Calculations on InSc5N6 (space group Cmmm, no. 65) with MACE-MPA-0 (machine-learned potential) yield an E_form of -1.58 eV per atom. Calculations on Zn3SO2 (space group Cmc2_1, no. 36) with AM05 (remark: doubtful: it includes the strain energy of another functional's geometry) yield an E_form of -1.14 eV per atom. With RPBE, we obtain for Pb3Si2C (space group I-4m2, no. 119) (remark: doubtful: it includes the strain energy of another functional's geometry) an E_form of 0.94 eV per atom. Calculations on VTiGe2 (space group Imm2, no. 44) with PBE (remark: doubtful: it includes the strain energy of another functional's geometry) yield an E_form of -0.25 eV per atom. Calculations on AlInScN3 (space group P3m1, no. 156) with PET-OMAD-S (machine-learned potential) yield an E_form of -1.01 eV per atom. Calculations on Sn2Rh3La3Sb (space group Amm2, no. 38) with PBE yield an E_form of -0.89 eV per atom. Calculations on ZnHgSeTe (space group R3m) with r2SCAN yield an E_form of -0.39 eV per atom. Calculations on Zn2MgCdTe4 (space group Pm, no. 6) with PBEsol yield an E_form of -0.48 eV per atom.